First-principles data

1. Al2LaNi4Y2 (C2/m): r2SCAN meta-GGA elastic stiffness C44 54.5 GPa, elastic stiffness C55 32.7 GPa, elastic stiffness C66 26.6 GPa, elastic stiffness C15 -7.4 GPa, elastic stiffness C25 -7.3 GPa, elastic stiffness C35 17.4 GPa
2. ordered Ba0.5Sr1.5Cu (C2/m): r2SCAN+rVV10 elastic stiffness C46 -1.7 GPa
3. Ti2Te3Se (Pm): r2SCAN+rVV10 elastic stiffness C11 87.7 GPa, elastic stiffness C12 22.3 GPa, elastic stiffness C13 13.0 GPa, elastic stiffness C22 87.9 GPa, elastic stiffness C23 13.9 GPa, elastic stiffness C33 31.6 GPa
4. CoNi2Se4 (C2/m): r2SCAN meta-GGA elastic stiffness C46 -4.5 GPa
5. ordered Zr0.5Ti0.5GeSb (P4mm): r2SCAN meta-GGA elastic stiffness C11 196 GPa, elastic stiffness C12 64.5 GPa, elastic stiffness C13 53.7 GPa, elastic stiffness C33 217 GPa, elastic stiffness C44 81.7 GPa, elastic stiffness C66 106 GPa
6. Au2Pd2Zn5 (P-1): r2SCAN meta-GGA elastic stiffness C44 42.4 GPa, elastic stiffness C55 37.6 GPa, elastic stiffness C66 24.0 GPa, elastic stiffness C14 -3.5 GPa, elastic stiffness C15 -8.1 GPa, elastic stiffness C16 18.9 GPa
7. In2Pd4Zn3 (C2/m): r2SCAN meta-GGA elastic stiffness C11 198 GPa, elastic stiffness C12 124 GPa, elastic stiffness C13 101 GPa, elastic stiffness C22 156 GPa, elastic stiffness C23 119 GPa, elastic stiffness C33 170 GPa
8. B4Fe2Nb (Immm): r2SCAN meta-GGA elastic stiffness C44 190 GPa, elastic stiffness C55 200 GPa, elastic stiffness C66 226 GPa
9. Rb2Cu2Si8O19 (P21/m): r2SCAN meta-GGA elastic stiffness C44 12.9 GPa, elastic stiffness C55 41.0 GPa, elastic stiffness C66 36.8 GPa, elastic stiffness C15 -18.1 GPa, elastic stiffness C25 2.8 GPa, elastic stiffness C35 -15.3 GPa
10. CoGa3Nd8 (P63mc): r2SCAN meta-GGA elastic stiffness C11 71.5 GPa, elastic stiffness C12 49.2 GPa, elastic stiffness C13 36.9 GPa, elastic stiffness C33 48.0 GPa, elastic stiffness C44 32.2 GPa
11. TcCl3 (R-3m): r2SCAN+rVV10 elastic stiffness C11 38.5 GPa, elastic stiffness C12 18.6 GPa, elastic stiffness C13 11.7 GPa, elastic stiffness C33 11.7 GPa, elastic stiffness C44 11.4 GPa, elastic stiffness C14 -4.1 GPa
12. Hf2N2O (P1): r2SCAN meta-GGA elastic stiffness C11 371 GPa, elastic stiffness C12 152 GPa, elastic stiffness C13 147 GPa, elastic stiffness C22 375 GPa, elastic stiffness C23 155 GPa, elastic stiffness C33 370 GPa
13. Fe2PdZr8 (C2/m): r2SCAN meta-GGA elastic stiffness C44 44.2 GPa, elastic stiffness C55 31.6 GPa, elastic stiffness C66 48.1 GPa, elastic stiffness C15 -0.1 GPa, elastic stiffness C25 -3.8 GPa, elastic stiffness C35 1.1 GPa
14. NaCl-type thulium phosphide: r2SCAN meta-GGA elastic stiffness C11 227 GPa, elastic stiffness C12 30.6 GPa, elastic stiffness C44 56.6 GPa
15. Cr2IrRh (Pmm2): r2SCAN meta-GGA elastic stiffness C44 74.2 GPa, elastic stiffness C55 122 GPa, elastic stiffness C66 120 GPa
16. BrGaTe (Cmc21): r2SCAN+rVV10 elastic stiffness C11 67.7 GPa, elastic stiffness C12 5.1 GPa, elastic stiffness C13 18.7 GPa, elastic stiffness C22 23.7 GPa, elastic stiffness C23 10.3 GPa, elastic stiffness C33 47.0 GPa
17. Pt4Si12Sr (Im-3): r2SCAN meta-GGA elastic stiffness C11 174 GPa, elastic stiffness C12 115 GPa, elastic stiffness C44 2.7 GPa
18. AgGdMg (P-62m): r2SCAN meta-GGA elastic stiffness C11 84.1 GPa, elastic stiffness C12 38.7 GPa, elastic stiffness C13 52.1 GPa, elastic stiffness C33 75.8 GPa, elastic stiffness C44 31.8 GPa
19. LaSb3Se6 (P21/m): r2SCAN+rVV10 elastic stiffness C46 3.9 GPa
20. Hf6PSi2 (P-62m): r2SCAN meta-GGA elastic stiffness C11 276 GPa, elastic stiffness C12 83.4 GPa, elastic stiffness C13 106 GPa, elastic stiffness C33 222 GPa, elastic stiffness C44 109 GPa
21. Pt4Sr2YZn3 (P-4m2): r2SCAN meta-GGA elastic stiffness C11 119 GPa, elastic stiffness C12 58.7 GPa, elastic stiffness C13 76.9 GPa, elastic stiffness C33 141 GPa, elastic stiffness C44 22.1 GPa, elastic stiffness C66 36.3 GPa
22. Co2Sc2Zr3 (C2/m): r2SCAN meta-GGA elastic stiffness C11 134 GPa, elastic stiffness C12 62.2 GPa, elastic stiffness C13 63.1 GPa, elastic stiffness C22 154 GPa, elastic stiffness C23 62.3 GPa, elastic stiffness C33 141 GPa
23. Ca3Pt6Si2 (Im-3m): r2SCAN meta-GGA elastic stiffness C11 200 GPa, elastic stiffness C12 99.9 GPa, elastic stiffness C44 74.4 GPa
24. FeNb14Pt (P4/mmm): r2SCAN meta-GGA elastic stiffness C11 287 GPa, elastic stiffness C12 132 GPa, elastic stiffness C13 129 GPa, elastic stiffness C33 282 GPa, elastic stiffness C44 55.0 GPa, elastic stiffness C66 46.8 GPa